DFT results

Within r2SCAN, Fe2Ni2Tl (R-3m) is found to have a cell volume per atom of 13.5 Å^3/atom. IrAsTe (P2_13, #198) was studied in LDA, where its cell volume per atom equals 19.1 Å^3/atom. Within r2SCAN, PbSi7C2Ge6 (Imm2, #44) is found to have a cell volume per atom of 18.9 Å^3/atom. Within PET-OMat-S (machine-learned potential), Ba2IrZnO6 (Fm-3m, #225) (-1% (001) biaxial strain) (remark: not the ground state) is found to have a cell volume per atom of 13.7 Å^3/atom.